Computed values

underdense amorphous InGaZnO₄ of density 5.53 g/cm³, O atom (bonded to 1 In, 1 Ga and 2 Zn; 3.21 Å from the defect) at an O vacancy (charge +2; the missing O was bonded to 2 In, 1 Ga and 1 Zn; nearest metals Ga at 2.2 Å, In at 2.3 Å, In at 2.6 Å, Zn at 3.7 Å and Zn at 3.7 Å) by r2SCAN (remark: not checked against measurements; a learned potential made the glass; includes a lasting rearrangement of the glass; without the cell's charged background, about 0.2 eV higher per unit of positive charge; with the core hole its sign may differ) => initial-state O 1s core-level binding energy shift relative to the O average in the defect-free film 0.33 eV, initial-state oxygen 1s core-electron binding energy minus that of the same atom without the defect 0.28 eV